Computed values

At the HSE06 on r2SCAN geometries level, an O atom (bonded to 1 Ga and 2 Zn; 3.49 Å from the defect) at an O vacancy (charge 0; the missing O was bonded to 1 In, 1 Ga and 2 Zn; nearest metals In at 1.6 Å, Zn at 1.8 Å, Ga at 2.3 Å, Zn at 2.8 Å and Ga at 3.4 Å) in amorphous InGaZnO4 generated with a cooling rate of 270 K/ps (remark: such values missed their lab check; a learned potential made the glass) shows a quadrupole coupling C_Q of ¹⁷O of 4.32 MHz.